Calculated properties

1. HfZrBiSb, (11-20)-cut slab, approximately 10 Å thick, with Pb on the outermost Bi sites: rMS-RPBEl work function Φ 3.76 eV